Simulation summary

HfTa2TiO8 (space group P2/m), at 5 GPa
functional: r2SCAN
net magnetic moment: 0.16 μB/atom

VMn₂Ge (space group P4/mmm, no. 123)
functional: LDA
net magnetic moment: 0.21 μB/atom

Co2NiRuAl4 (space group Pmm2)
functional: PBEsol
net magnetic moment: 0.03 μB/atom

Mn₃Ir₄Ga (space group Pmmm, no. 47), under biaxial strain of -2.4% in the (001) plane, other dimensions fixed
functional: r2SCAN
net magnetic moment: 1.25 μB/atom

NiVO4 (space group C2/m), -1.5% uniaxial strain along [010]
functional: HSE06
net magnetic moment: 0.17 μB/atom

FeAu9Cu2 (space group P4/mmm), on the lattice of FePt9Cu2
functional: PBEsol
net magnetic moment: 0.25 μB/atom

UPtSn (space group P6̄2m, no. 189), [11̄00] axis strained uniaxially by +1.5%
functional: AM05+SOC
net magnetic moment: 0.71 μB/atom

FeRuPtAu₅ (space group Pmm2, no. 25)
functional: PBEsol
net magnetic moment: 0.53 μB/atom